PET-OMAD-S (machine-learned potential) predicts that the neutral point defect N_C in Zr3HfCN3 [Pm-3m] (relative to the pure elements, supercell of 32 atoms) has a formation energy of -1.83 eV. WC predicts that the (100) surface plane of GaTlSe2 [I4/mcm] (8.0 Å thick) has a theoretical lowest direct bandgap of 0.928 eV.